First-principles data

| formula | case | functional | result |
|---|---|---|---|
| AlAs | lithium-on-aluminum substitution (LiAl), q = -2 | GGA-PBEsol | distance from Li to As (the 4 nearest As) 2.43 Å; stretching force constant between Li and As (the 4 nearest As) 3.1 eV/Å² |
| InAs | lithium-on-indium substitution (LiIn), q = -2 | r²SCAN | distance from Li to As (the 4 nearest As) 2.51 Å |